Calculated properties

According to r²SCAN, Ta3O7F (Cmmm) has a clamped-ion permittivity ε∞ computed with the r2SCAN functional of 4.68.
At the r2SCAN+rVV10 level, CsNaSr2Cl6 (Pmn2_1, #31) shows a crystal density of 2.91 g/cm^3 and a cohesive energy of 3.97 eV atom⁻¹.
According to r²SCAN, FeNiAs (P4/nmm, #129) has a volume of 12.9 Å³ per atom.
At the r²SCAN level, Li2AgO2 (P-4m2, #115) shows a theoretical electronic band gap of 0.00 eV.
At the r2SCAN+U level, MnPd2F6 (Pbca, #61) shows a volume of 12.4 Å³ per atom.
At the r²SCAN level, CoFeS4 (P2_1/c, #14) shows a net spin moment of 0.17 μ_B/atom.
According to r2SCAN+rVV10, Rb3As (Fm-3m) has a crystal density of 3.76 g/cm^3, an E_compound − E_competing phases of 17 meV/atom and a cohesive energy of 1.79 eV atom⁻¹.
According to HSE, CuHgPS4 (I-4, #82) has a theoretical electronic band gap of 2.38 eV.
According to r²SCAN, CaAlF5 (Pnma, #62) has a formation energy per atom of -4.03 eV atom⁻¹.
According to r2SCAN+D4, C5H9N3S2 (P1, #1) has a crystal density of 1.35 g/cm^3.
According to r²SCAN, LaNi8 (R3m, #160) has a largest atomic magnetic moment of 0.80 μ_B, a saturation magnetisation μ_0M_s of 0.41 T, a spin polarization ratio at the Fermi energy (absolute value) of 69 % and an energy of the lowest non-ferromagnetic order relative to the ferromagnetic state of 38 meV per magnetic atom.
According to r²SCAN, LiLuO2 (C2/c, #15) has a crystal density of 7.46 g/cm^3, an E_compound − E_competing phases of 37 meV/atom and a cohesive energy of 6.01 eV atom⁻¹.